Simulation summary

When Ir(211) slab with adsorbed atomic P is calculated with rev-vdW-DF2, the smallest bond length between P of the adsorbate and Ir of the surface is 2.39 Å.